{"formula": "diamond-cubic Ge", "sg": "Fd-3m", "case": "As on Ge's site next to Si on Ge's site, at the measured lattice, charge +1, C3v symmetry", "xc": "r2SCAN meta-GGA", "⟨d(Si–Ge)⟩ (defect Si, 3 neighbors, 64-site cell, 1 k-point) [Å]": 2.412, "total spin magnetic moment [μ_B]": 0}